{"compound": "GaCoGe", "space_group": "P4/nmm, no. 129", "method": "r2SCAN", "remark": "the magnetic order is undecided", "largest atomic moment [μB]": 0.75, "magnetisation [T]": 0.00, "size of the spin polarisation at Fermi level [%]": 0.0, "lead of parallel spins over the best other order [meV per magnetic atom]": -1}
{"compound": "(10-12) PtSrP surface", "space_group": "P63/mmc, no. 194", "method": "r2SCAN", "work function [eV]": 3.5}
{"compound": "Ti2ZnN", "space_group": "P63/mmc", "system": "compare: structure", "method": "RPBE against the same structure", "energy in RPBE above the lower structure in its try's report [meV per atom]": 22}
{"compound": "LaYNiI", "space_group": "Pnma", "method": "r2SCAN+rVV10", "density [g/cm³]": 6.03, "energy above competing phases [meV/atom]": 57, "cohesive energy [eV/atom]": 4.51, "states at Fermi level [per eV per atom]": 0.73}
{"compound": "PbAc2I2", "space_group": "P-3m1", "method": "rev-vdW-DF2", "energy of formation [eV/atom]": -1.1}
{"compound": "RbNbB2O6", "space_group": "Pmn21", "method": "r2SCAN", "density [g/cm³]": 3.49, "energy above competing phases [meV/atom]": -9, "cohesive energy [eV/atom]": 6.36}
{"compound": "Ni31Ge6Si6", "space_group": "P321, no. 150", "method": "r2SCAN", "volume [Å³/atom]": 11}
{"compound": "ZrSiSe", "space_group": "P4/nmm", "method": "r2SCAN+rVV10", "energy of formation [eV/atom]": -1.2}